{"compound": "layered hexagonal (held flat) AlN with B on 8.33% of the cation sites and Gd on 8.33% of the cation sites", "system": "stress-free, one quasi-random Al40B4Gd4N48 cell", "method": "r²SCAN+rVV10", "remark": "not checked against measurements", "unit-cell edge length a [Å]": 3.312, "c-axis length [Å]": 4.317}
{"compound": "zinc-blende ZnS", "space_group": "F-43m", "system": "C on S's site", "method": "r2SCAN meta-GGA", "remark": "the spin is unsure", "unpaired electron count at charge +4": 0.0, "unpaired electron count at charge +3": 1, "unpaired electron count at charge +2": 2, "unpaired electron count at charge 0": 2, "unpaired electron count at charge -1": 1, "unpaired electron count at charge -2": 0.0}
{"compound": "Si vacancy with added 4 H near the interface of pseudomorphic Si0.5Ge0.5 on Si(001)", "system": "3.4 Å deep in Si, measured from interface 1", "method": "r2SCAN meta-GGA", "remark": "one site in one model; not checked against measurements", "binding energy (positive if bound) relative to 4 separate atoms of interstitial H 6.8 Å into the Si (Fermi level at the VBM of Si0.5Ge0.5) [eV]": 9.07, "binding energy (positive if bound) relative to 4 separate atoms of interstitial H 6.8 Å into the Si (Fermi level at mid-gap of Si0.5Ge0.5) [eV]": 8.55, "binding energy (positive if bound) relative to 4 separate atoms of interstitial H 6.8 Å into the Si (Fermi level at the CBM of Si0.5Ge0.5) [eV]": 7.30}
{"compound": "intermediate of the gas-phase reaction Mo(N(CH3)2)4 + cyclo[OSiH2OSiH2] → Mo(OSiH2OSiH2N(CH3)2)(N(CH3)2)3", "system": "singlet, with both the old and the new bonds; second reactant: a molecular model of a siloxane ring of two Si; surface modeled: silica", "method": "ωB97X-V", "distance between the Si and N atoms that become bonded in the reaction [Å]": 1.98, "Mayer bond index of the Si-N bond that the reaction creates": 0.59}
{"compound": "[Mg(C3H3O4)(H2O)4]⁺ cation in water", "system": "octahedral, singlet, ligand bound by 2 carboxyl O, protonated at carboxyl O; ligand, in any protonation state: malonate", "method": "B3LYP-D4/C-PCM with 12 explicit outer waters", "average Mg–O bond distance for coordinated carboxy groups [Å]": 2.064, "mean magnesium–oxygen distance for inner-sphere water ligands [Å]": 2.103, "no. of H-bonds donated to outer H₂O": 9, "n_HB accepted from outer-shell waters": 5}
{"compound": "Ta diffusion along the coincidence interface of Ru(0001) with Ta-terminated WC-type TaN(0001)", "system": "periodic interface cell with 16:13 surface cells, 13.9° between the lattices, TaN strain 2.2% × 2.2%", "method": "RPBE", "remark": "the same calculation in r2SCAN missed its lab check; an idealized interface; metastable, as the host can rebuild around the defect", "energy of the Ta_Ru–V_Ru pair relative to the most stable Ta state there [eV]": 1.31}
{"compound": "bare Cu(111) surface", "system": "band of the symmetric Cu-O stretch of O bonded to three Cu and Ru (2 modes per cell) at the reacting site after the step RuO4 → RuO3* + O*, lateral cell size 0.9 nm²", "method": "rev-vdW-DF2", "remark": "not checked against measurements; the product may have lower forms", "absolute IR intensity A per cell (E-field perpendicular to the surface) [km/mol]": 2.1}
{"compound": "the gas-phase protolysis NbBr5 + (CH3)2NNH2 → Nb(CH3N(CH3)NH)Br4 + HBr", "method": "PW6B95-D3(BJ)//ωB97X-D3(BJ)", "remark": "the same calculation in ωB97M-V missed its lab check on activation energies", "Δ‡H at 298 K (singlet PES, referenced to separated reactants) [kJ/mol]": -16.5}
{"compound": "SiO2 glass of ordinary density modelled by the bond-switching method", "system": "reaction Si-O + HBr → Si-Br + H-O of one molecule with one Si-O bond, at the saddle point for breaking a typical 1.6 Å bond between the Si under attack (4 O neighbors) and the leaving O (2 Si neighbors, bond angle 147°)", "method": "r²SCAN+rVV10", "remark": "the glass is a bond-switching model; the highest of 3 saddles; the attacked bond doesn't fully break; a higher saddle may lie on the way", "partial charge of the attacked silicon from Bader analysis [e]": 3.26, "net Bader charge on the departing O [e]": -1.55, "Bader charge of the molecule-derived Br [e]": -0.74, "partial charge (Bader) on the transferred H [e]": 0.68}
{"compound": "gas-phase protolytic ligand exchange between PtCl2(CO)2 and CH3C(O)OH forming Pt(CH3C(O)O)Cl(CO)2 and HCl", "method": "transition-state theory with Eckart tunneling on CCSD(T)//ωB97X-D3(BJ)", "remark": "the same calculation in ωB97M-V missed its lab check on rates; its basis overbinds saddles with such heavy atoms, so the barrier is probably too low", "common logarithm of the high-pressure limiting rate coefficient in cm³ molecule⁻¹ s⁻¹ at 100 °C": -20.2, "common logarithm of the high-pressure limiting rate coefficient in cm³ molecule⁻¹ s⁻¹ at 200 °C": -19.1, "common logarithm of the high-pressure limiting rate coefficient in cm³ molecule⁻¹ s⁻¹ at 300 °C": -18.5, "common logarithm of the high-pressure limiting rate coefficient in cm³ molecule⁻¹ s⁻¹ at 400 °C": -18.0}
{"compound": "NbC", "space_group": "Fm-3m", "system": "Be on C's site, rich limits set by the pure elements or spontaneous vacancies, ignoring other compounds", "method": "optB86b-vdW on r²SCAN geometries", "remark": "not checked against measurements", "solution energy of Be under Nb-rich conditions, relative to bulk Be [eV]": 1.43, "solution energy of Be under C-rich conditions, relative to bulk Be [eV]": 1.56}
{"compound": "gaseous AlMe2(StBu)", "system": "name: (tert-butanethiolato)dimethylaluminium", "method": "binary-encounter-Bethe (BEB) theory on G0W0 levels//ωB97X-D3(BJ)", "remark": "not checked against measurements", "total electron impact ionisation cross-section at 70 eV [Å²]": 25.8, "total electron impact ionisation cross-section at 100 eV [Å²]": 24.5, "total electron impact ionisation cross-section at 200 eV [Å²]": 18.8, "total electron impact ionisation cross-section at 500 eV [Å²]": 10.7, "total electron impact ionisation cross-section at 1000 eV [Å²]": 6.41}